Simulation summary

AuCuSb in Pmm2, (010) surface, 6.3 Å film | r²SCAN+SOC | D(E) averaged from about 0.2 eV below to about 0.2 eV above EF 0.431 states/eV per atom